Simulation summary

A freestanding sheet of monoclinic Hf2S3Se (space group Pm, monoclinic) (2-layer stack) was studied in r2SCAN+D3(BJ), where its hole effective mass m_h* harmonically averaged over directions equals 0.250 m_0.
Within LAK, YScNb2O8 (space group I-4) (remark: doubtful) is found to have a hole effective mass m_h* harmonically averaged over directions of 2.012 m_0.
A freestanding sheet of monoclinic HfZrS2Se2 (space group C2/m, monoclinic) (2-layer stack) was studied in r2SCAN+D3(BJ), where its hole effective mass m_h* harmonically averaged over directions equals 0.237 m_0.
Within DFT-PBEsol, Rb2CaZn2S4 (space group C2/m) (remark: doubtful) is found to have a hole effective mass m_h* harmonically averaged over directions of 0.940 m_0.
Within TM, triclinic CuAg3N4C4O4 (space group P-1, triclinic) (remark: doubtful) is found to have a hole effective mass m_h* harmonically averaged over directions of 1.038 m_0.
In4AlP3As2 (space group Imm2) was studied in DFT (r2SCAN), where its hole effective mass m_h* harmonically averaged over directions equals 0.174 m_0.
monoclinic InAl5As6 (space group C2, monoclinic) was studied in DFT (r2SCAN), where its hole effective mass m_h* harmonically averaged over directions equals 0.249 m_0.
orthorhombic Cs2RbMnO4 (space group Imm2, orthorhombic) was studied in GAM (remark: doubtful), where its hole effective mass m_h* harmonically averaged over directions equals 4.853 m_0.
Within HSE06+D3(BJ), NpO2F2 (space group R-3m) (remark: doubtful) is found to have a hole effective mass m_h* harmonically averaged over directions of 7.365 m_0.
monoclinic K2SnBr4 (space group C2/m, monoclinic) was studied in DFT (r2SCAN), where its hole effective mass m_h* harmonically averaged over directions equals 1.014 m_0.
tetragonal MgHgZn2Te4 (space group I-42m, tetragonal) was studied in DFT-PBEsol, where its hole effective mass m_h* harmonically averaged over directions equals 0.189 m_0.
Within DFT (r2SCAN), monoclinic AlB4N4P (space group Cm, monoclinic) (remark: doubtful) is found to have a hole effective mass m_h* harmonically averaged over directions of 0.338 m_0.